First-principles data

* a-InGaZnO4 at a low density of 5.53 g/cm³, O atom (bonded to 1 In and 2 Ga; to 1 In, 2 Ga and 1 Zn without the defect; 2.85 Å from the defect) at interstitial H (charge -1; as a hydroxyl; nearest metals Ga at 2.4 Å, Zn at 2.5 Å, Ga at 2.7 Å, In at 2.9 Å and Zn at 3.0 Å): r2SCAN (remark: such values missed their lab check; a learned potential made the glass; metals trap two of the electrons, and in HSE06 such forms are almost never as stable as charge +1; includes a lasting rearrangement of the glass; the sign means little, as η is near 1) quadrupole coupling C_Q of ¹⁷O 4.42 MHz, field-gradient asymmetry η 0.92